DFT results

2H-carborundum(10-10) surface (P6_3mc), H-passivated thin film, t = 5.4 Å | HSE06@PBE | ionization potential 5.69 eV
rhombohedral indium(II) selenide (R3m), sheet, 1 ML | PBE+D3(BJ) | ionization potential 6.00 eV
rhombohedral Sn2Pb3SSe4(11-20) surface (R3m), 4.2 Å thick layer | HSE06 | ionization potential 5.03 eV
H2NiO2 (P-3m1), sheet, 2 layers | PW91 | ionization potential 2.44 eV
alpha-quartz germanium oxide(0001) surface, 9.5 Å thick layer | HSE06@PBE | ionization potential 9.61 eV
trigonal Ga3P2As(11-20) surface (P3m1), 3.9 Å thick layer | LDA | ionization potential 5.66 eV
orthorhombic tridymite (silicon(IV) oxide) (C222_1), (110) surface plane, 13.2 Å thick layer | PBE | ionization potential 6.54 eV [lab value: SiO2 (amorphous): ionisation energy 9.4 eV]
1T-HfS2 (P-3m1), sheet, 2 layers | r²SCAN+D3(BJ) | ionization potential 6.68 eV